formula & space group & functional & result \\
\hline
PtEuGe$_3$ & I4mm, tetragonal & r2SCAN & stiffness coefficient c$_{11}$ 140 GPa; stiffness coefficient c$_{12}$ 68.5 GPa; stiffness coefficient c$_{13}$ 72.2 GPa; stiffness coefficient c$_{33}$ 146 GPa; stiffness coefficient c$_{44}$ 39.1 GPa; stiffness coefficient c$_{66}$ 37.4 GPa \\
Ti$_2$Sr$_2$O$_5$ & Pbam, orthorhombic & r2SCAN+U & stiffness coefficient c$_{11}$ 203 GPa; stiffness coefficient c$_{12}$ 51.3 GPa; stiffness coefficient c$_{13}$ 82.0 GPa; stiffness coefficient c$_{22}$ 181 GPa; stiffness coefficient c$_{23}$ 91.6 GPa; stiffness coefficient c$_{33}$ 281 GPa \\
AmMnOTe$_2$ & C2/m, monoclinic & r2SCAN & stiffness coefficient c$_{46}$ 3.4 GPa \\
Ga$_2$Rh$_5$As & Pbam, orthorhombic & r2SCAN & stiffness coefficient c$_{44}$ 95.8 GPa; stiffness coefficient c$_{55}$ 104 GPa; stiffness coefficient c$_{66}$ 66.1 GPa \\
Ni$_2$LiP$_3$O$_{10}$ & P2$_1$/m, monoclinic & r2SCAN+U & stiffness coefficient c$_{46}$ 8.0 GPa \\
Ni3PtGa3Al & R3 & r2SCAN & stiffness coefficient c$_{11}$ 257 GPa; stiffness coefficient c$_{12}$ 123 GPa; stiffness coefficient c$_{13}$ 133 GPa; stiffness coefficient c$_{33}$ 255 GPa; stiffness coefficient c$_{44}$ 78.9 GPa; stiffness coefficient c$_{14}$ 1.8 GPa \\
Pt$_4$MgYSi$_2$ & Amm2, orthorhombic & r2SCAN & stiffness coefficient c$_{44}$ 81.2 GPa; stiffness coefficient c$_{55}$ 40.7 GPa; stiffness coefficient c$_{66}$ 60.9 GPa \\
ZnFe$_5$ & Cmmm, orthorhombic & r2SCAN & stiffness coefficient c$_{44}$ 32.5 GPa; stiffness coefficient c$_{55}$ 118 GPa; stiffness coefficient c$_{66}$ 100 GPa \\